According to r²SCAN, TaCo4Ge4 (P21) has a volumetric mass density of 9.36 g/cm3, an energy relative to the most stable decomposition products of 148 meV/atom, an E$_{coh}$ of 4.79 eV per atom and a D(E$_{F}$) of 0.24 per eV per atom.

According to r2SCAN+rVV10, Cu$_{3}$SiTe (P1) has a net spin moment of 0.00 μB/atom.